DFT results

Mo3PtS7Te (Pm), -2.4% uniaxial strain along [100] / r2SCAN+D3(BJ) / longest distance from Te to its first shell of neighbours 2.720 Å / mean transverse strain 0.512 %
lithium uranate (Li2UO4) (Cmmm, orthorhombic) / r2SCAN+D4 (remark: doubtful: it includes the strain energy of another functional's geometry) / formation energy -2.81 eV per atom; vs observed: Li2UO4 (α, Pnma): formation enthalpy = -463.31 kcal/mol, or -2.8702 eV/atom (298 K, solution-reaction calorimetry)
C14H14N4O4 (P-1, triclinic), at 1 gigapascals / LDA / calculated smallest direct gap 1.475 eV
ordered TiW0.5Mo0.5Co4 (P3m1, trigonal), strained +5.4% in shear between [0001] and [1-100] / PBEsol / magnetic moment 0.37 μB per atom